{"formula": "ruthenium", "sg": "#194", "case": "Re on Ru's site at the coherent twin boundary on (10-11)", "xc": "PBEsol on r2SCAN geometries", "remark": "not checked against measurements; the reference site may not be converged", "E_seg at the tighter in-plane site of the fault, negative for binding [eV]": 0.073, "segregation energy at the lowest-energy site near the fault (negative = bound) [eV]": -0.067}
{"formula": "SiC", "sg": "F-43m", "case": "B on Si's site at the extrinsic stacking fault on (111), charge -1", "xc": "HSE06 on r2SCAN geometries", "remark": "not checked against measurements", "dopant segregation energy at the site closest to the fault plane, taken from the side of the polar fault with the lower dopant energy, negative values meaning segregation is favored [eV]": 0.113, "dopant segregation energy at the most favorable site near the fault, taken from the side of the polar fault with the lower dopant energy, negative values meaning segregation is favored [eV]": 0.012}
{"formula": "copper", "sg": "#225", "case": "Pt on Cu's site at the top of the slip by 1/2[1-10] on (110)", "xc": "RPBE on r2SCAN geometries", "remark": "not checked against measurements", "segregation energy at the site closest to the fault plane (negative = bound) [eV]": 0.161, "segregation energy at the lowest-energy site near the fault (negative = bound) [eV]": 0.005}